Computed values

We ran DFT (r2SCAN) on AlB2-type zirconium diboride (remark: doubtful: two programs disagree under PBEsol) and found that its ab-plane electron-phonon resistivity at room temperature is 4.862 micro-ohm cm, its phonon resistivity ρ_ph parallel to c at room temperature is 5.917 micro-ohm cm and its EPC constant λ is 0.126. As measured, it has a resistivity of 9 μΩ cm and a resistivity of 9.2 μΩ cm (298 K).
When ordered Al0.5In0.5O in I4mm (uniaxial strain ε = -1% along [110]) is calculated with DD-r2SCANH, the computed min. direct gap is 4.537 eV.
We ran TM on AlGa2P3 in I-4m2 and found that its volume is 20.1 Å³ per atom.
When OsPt5 in Cmmm is calculated with hybrid DFT (HSE06), the heat of formation is 0.10 eV atom⁻¹.
When Rh2GaGe in Fm-3m is calculated with hybrid DFT (HSE06), the volume is 13.8 Å³ per atom.
We ran r2SCAN+SOC on CuLaP in I4_1md (with the lattice vectors of LaRhP) and found that its D(E) averaged from about 0.2 eV below to about 0.2 eV above E_F is 0.627 states/eV per atom.
We ran SevenNet-l3i5 (machine-learned potential) on CoSr2O2Cl2 in I4/mmm and found that its lowest optical phonon frequency at Γ (imaginary shown as negative) is 75.07 1/cm.
We ran DFT (LDA) on AlCo4Nb in F-43m (uniaxial strain ε = -0.75% along [001]) and found that its volume is 11.4 Å³ per atom.
We ran DFT-PBEsol on Pb3CaF8 in Pm-3m and found that its heat of formation is -2.73 eV atom⁻¹.
When GaPt2Hf2Sb in I-42d is calculated with PET-OMAD-S (machine-learned potential), the lowest optical phonon frequency at Γ (imaginary shown as negative) is 94.93 1/cm, the average κ_L at room temperature is 11.98 W/m·K, the 300 K lattice thermal conductivity (LTC) transverse to the c axis is 12.40 W/m·K, the lattice thermal conductivity κ_L along c at room temperature is 11.14 W/m·K and the directionally averaged lattice thermal conductivity at room temperature without isotope scattering is 12.07 W/m·K.
When SrCuO2 in P4/mmm (on the lattice of CaCuO2) is calculated with DFT-PBEsol, the computed energy gap is 0.00 eV. Measurements on unstrained SrCuO2 (phase not stated) find an optical gap of 1.8 eV.
We ran MACE-MPA-0 (machine-learned potential) on Cd6S3Se2Te in P3m1 and found that its bulk modulus B is 42 GPa.